Calculations on RaSrSTe (P21/m) (Pm order with 50% unlike pairs) with DFT-r2SCAN yield a relative energy E_rel (reference: R3m ordering) of -2.753 meV atom⁻¹.